Simulation summary

## GaAlAs2 in the P-4m2 structure with 6.25% O occupancy of the As sublattice (1.4×10²¹ cm⁻³), ordered alloy, periodic array of neutral dopants, at the undoped r2SCAN lattice, site symmetry mm2
DFT-r2SCAN results
remark: not checked against measurements; another form is close in energy, and other methods may prefer it
mean nearest-neighbor distance of O: 2.418 Å
shortest nearest-neighbor distance of O: 1.748 Å
longest nearest-neighbor distance of O: 3.088 Å
displacement of O from the lattice site: 0.82 Å
magnetic moment per dopant: 0.93 μB
mean nearest-neighbor distance of the replaced atom in the undoped host: 2.457 Å